* Zn4Cd3S3Te4 (R3m, No. 160), Se incorporated on the S sublattice (site 2 of 3), 1 out of 9: PET-OMat-S (machine-learned potential) substitution energy E_sub 0.02 eV
* (11-20)-oriented Au2TlKTe2 surface (P-3m1, No. 164), thickness t = 9.3 Å: DFT-r2SCAN mean nearest-neighbour distance 2.834 Å, separation of the film's two opposite outermost atomic planes 7.620 Å, minimum interatomic distance 2.585 Å
* ZnMg4Ca2 (R-3m, No. 166): DFT-PBEsol (remark: without LO-TO splitting) highest optical phonon frequency at Γ 248 cm-1
* Sc4Mg5Ca (P4/mmm, No. 123), neutral Ca-on-Mg antisite (site 3 of 3), 40-atom cell, μ_i = μ_i(pure element): DFT-r2SCAN formation energy E_f 1.12 eV